formula	space group	functional	ΔHf [eV per atom]	experimental value
orthorhombic potassium bisulfate (KHSO4)	P212121, No. 19	r2SCAN+rVV10	-1.69	KHSO4 (Pbca): formation enthalpy -1160.6 kJ/mol (298.15 K)
SrTiF6	R-3m	DFT-r2SCAN	-3.93	-
hexagonal intermetallic V3OsBe3	P6mm, No. 183	DFT-PBE	-0.22	-
tetragonal FeCoB (iron cobalt boride)	P4/mbm, No. 127	DFT-PBE	-0.27	-
orthorhombic K2Ca2CuO2(CO3)2	Fmmm, No. 69	DFT-r2SCAN	-2.05	-
VO2	Cm	r2SCAN+U	-2.40	VO2 (P21/c): formation enthalpy -172 kcal/mol (298 K)
tetragonal HfTiSi (hafnium titanium silicide)	I4/mmm, No. 139	DFT-PBE	-0.72	-
ScTaB4	P6/mmm	DFT-r2SCAN	-0.94	-
Heusler Ru2TaGa	Fm-3m	DFT-r2SCAN	-0.65	-
HfIr	Cmcm	DFT-r2SCAN	-1.00	HfIr (phase not stated): formation enthalpy -196.1 kJ/mol (crystal structure not reported)
trigonal intermetallic MnFe3Co2	P-3m1, No. 164	DFT-r2SCAN	-0.10	-
CaNi2C	P6422	DFT-r2SCAN	-0.12	-